cubic NbWCr2 [Fm-3m] by MACE-MPA-0 (machine-learned potential) => enthalpy of formation 0.03 eV/atom
ScAgMo2O8 [P-3m1] by DFT-r2SCAN => enthalpy of formation -2.25 eV/atom
Zr4GaSiC2 [P-6m2] by PET-OMat-S (machine-learned potential) => enthalpy of formation -0.79 eV/atom
orthorhombic V3C [Cmcm] by r2SCAN+rVV10 (remark: doubtful: it includes the strain energy of another functional's geometry) => enthalpy of formation -0.43 eV/atom
VTaSe4 [P2/c] by DFT-r2SCAN (remark: doubtful) => enthalpy of formation -0.80 eV/atom
cubic LuPt2Al [Fm-3m] by DFT-r2SCAN => enthalpy of formation -1.13 eV/atom
rhombohedral indium gallium zinc oxide [R3m] by DFT (LDA) (remark: doubtful: it includes the strain energy of another functional's geometry) => enthalpy of formation -1.89 eV/atom
cubic Hf3Rh [Pm-3n] by DFT-r2SCAN => enthalpy of formation -0.32 eV/atom
Mn5CuGa4 [P4/mmm] by GAM (remark: doubtful: it includes the strain energy of another functional's geometry) => enthalpy of formation -0.21 eV/atom
Hg5ZnSTe5 [P3m1] by DFT-HSE06 (remark: doubtful: it includes the strain energy of another functional's geometry) => enthalpy of formation -0.29 eV/atom
hexagonal HfMo6P4 [P-6m2] by DFT-r2SCAN => enthalpy of formation -0.60 eV/atom
tetragonal V7Co [I4/mmm] by MACE-MPA-0 (machine-learned potential) => enthalpy of formation -0.07 eV/atom
FeAgCu2 [I-4m2] by DFT (LDA) => enthalpy of formation 0.31 eV/atom
Na2ZrTeO6 [R-3] by RPA@r2SCAN (remark: doubtful: it includes the strain energy of another functional's geometry) => enthalpy of formation -2.27 eV/atom
TiFe4Ir [F-43m] by rVV10 => enthalpy of formation -0.22 eV/atom
rhombohedral Co2Ag2Cu3 [R3m] by DFT-r2SCAN => enthalpy of formation 0.23 eV/atom